- P-3m1 SnS2(0001) on C2/c SrSiO3(10-1): r²SCAN+rVV10 with HSE06 band edges valence offset (film less substrate) 0.847 eV, conduction offset (film less substrate) -3.33 eV
- Hg0.0625Zn0.9375Te/MgS on CdS0.965Se0.035(001): HSE06 with spin–orbit coupling electron barrier from the first layer into the second -0.0194 eV, hole barrier from the first layer into the second 2.50 eV, theoretical first layer's gap 1.81 eV, theoretical second layer's gap 4.29 eV
- Ga0.4375In0.5625As/In0.5625Al0.25Ga0.1875As heterostructure, (001) orientation, at the in-plane lattice constant of InP: HSE06 with spin–orbit coupling electron barrier from the first layer into the second 0.240 eV, hole barrier from the first layer into the second 0.141 eV, theoretical first layer's gap 0.601 eV, theoretical second layer's gap 0.981 eV
- hexagonal AlN(11-20)/cubic ZnS(110) stack: r²SCAN+rVV10 with HSE06 band edges valence offset (film less substrate) -0.700 eV, conduction offset (film less substrate) 1.54 eV
- cubic BaF2(111)/hexagonal MoS2(0001) stack: r²SCAN+rVV10 work of separation 0.266 J/m², shortest distance across 2.90 Å, interface dipole 0.136 eV
- perovskite GdScO3(100)/monoclinic LaTaO4(100) stack: r²SCAN+rVV10 work of separation 1.53 J/m², shortest distance across 2.31 Å, interface dipole 0.567 eV
- fcc Au(111)/bcc V(110) stack: r²SCAN+rVV10 work of separation 3.88 J/m², shortest distance across 2.55 Å, contact potential 0.277 eV
- WTe3O12 (P-1): r²SCAN+rVV10 bulk modulus 105 GPa
- monolayer SnSe2 on Ag(110): r²SCAN+rVV10 unrelaxed work of separation 1.13 J/m², spacing 2.20 Å, work function of the contact 4.19 eV, change of vacuum level on adding the sheet 0.857 eV
- Ta2W2Re (I4/mmm): PBEsol shear modulus 144 GPa, Young's modulus 371 GPa
- trigonal TiSe2(0001)/hexagonal AlN(0001)A stack: r²SCAN+rVV10 (remark: this method failed a lab check: work of separation) work of separation 1.28 J/m²
- tetragonal Sn(101)/cubic BeS(111)B stack, fit 2: r²SCAN+rVV10 (remark: this method failed a lab check: work of separation) work of separation 0.601 J/m²
- bcc K(110)/orthorhombic Y3Ge5(010) stack: r²SCAN+rVV10 work of separation 0.801 J/m², shortest distance across 3.20 Å, contact potential -1.65 eV
- cubic NaF(100)/monoclinic Zn3Mo2O9(101) stack, fit 2: r²SCAN+rVV10 with HSE06 band edges valence offset (film less substrate) -1.47 eV, conduction offset (film less substrate) 2.96 eV
- hexagonal MoS2(0001)/β-YSF(0001) stack: r²SCAN+rVV10 with HSE06 band edges valence offset (film less substrate) 1.30 eV, conduction offset (film less substrate) -0.789 eV
- Rh(001) deposited on Ca-terminated CaSnO3(010) (orthorhombic perovskite structure): r²SCAN+rVV10 (remark: this method failed a lab check: a work of adhesion's change between two substrates) work of separation 1.29 J/m², work of adhesion (at most twice the metal's surface energy) 1.29 J/m², contact angle 126 degrees
- rock-salt LiF(100)/trigonal Pr2O3(0001) stack: r²SCAN+rVV10 work of separation 0.487 J/m², shortest distance across 2.03 Å, interface dipole -0.385 eV
- C15 NdMg2(110)/cubic BP(110) stack: r²SCAN+rVV10 (remark: this method failed a lab check: work of separation) work of separation 2.49 J/m²
- Ti(0001) deposited on ZrO2-terminated BaZrO3(001) (cubic perovskite structure): r²SCAN+rVV10 spacing 1.38 Å
- cubic BaO(100)/tetragonal CuAlSe2(101) stack: r²SCAN+rVV10 work of separation 0.730 J/m², shortest distance across 1.71 Å, interface dipole -1.71 eV
- YSi/InAlP2(110) Schottky junction: r²SCAN with HSE06 band edges (remark: this method failed a lab check: a barrier's change between two contacts on one III–V crystal; this method failed a lab check: a barrier's change between two nitrides or other such compounds on Si or Ge) electron barrier 1.06 eV, hole barrier 1.17 eV
- monoclinic LaVO4(010)/cubic Si(111) stack: r²SCAN+rVV10 with HSE06 band edges valence offset (film less substrate) -3.67 eV, conduction offset (film less substrate) 0.330 eV
- cubic ZnSe(110)/α-SrBr2(001) stack: r²SCAN+rVV10 with HSE06 band edges valence offset (film less substrate) 1.08 eV, conduction offset (film less substrate) -2.08 eV
- Sn(100) deposited on SrF2(111) (fluorite structure): r²SCAN+rVV10 (remark: this method failed a lab check: a work of adhesion's change between two substrates) work of separation 0.310 J/m², work of adhesion (at most twice the metal's surface energy) 0.305 J/m², contact angle 119 degrees
- amorphous HfO2–BaSi interface: r²SCAN with HSE06 band edges (remark: a learned potential made the glass; doubtful) hole barrier 4.54 eV
- Hf3Ga (Pm-3m): r²SCAN volume 20 Å³/atom
- cubic CuCl(110)/cubic Si(100) stack, fit 3: r²SCAN+rVV10 work of separation 1.14 J/m², shortest distance across 2.18 Å, interface dipole 0.335 eV
- cubic SnF3(100)/cubic PbS(100) stack: r²SCAN+rVV10 work of separation 0.256 J/m², shortest distance across 2.64 Å, interface dipole 0.112 eV
- hexagonal Ni3N(11-21)/triclinic In4Sn3O12(100), fit 2: r²SCAN+rVV10 with HSE06 band edges (remark: this method failed a lab check: a barrier's change between two metals on one substrate) electron barrier -0.256 eV, hole barrier 3.04 eV
- PbTiO3/NaSb0.75Ta0.25O3 heterostructure, (001) orientation, at the in-plane lattice constant of LSAT: a dielectric-dependent hybrid with spin–orbit coupling hole barrier from the first layer into the second 2.14 eV, theoretical first layer's gap 2.30 eV, theoretical second layer's gap 4.61 eV
- TaMoNiB2 (Imm2): r²SCAN volume 11 Å³/atom
- P4/mbm KAlF4(001) on P2/c ScNbO4(010): r²SCAN+rVV10 with HSE06 band edges valence offset (film less substrate) -0.765 eV, conduction offset (film less substrate) 3.80 eV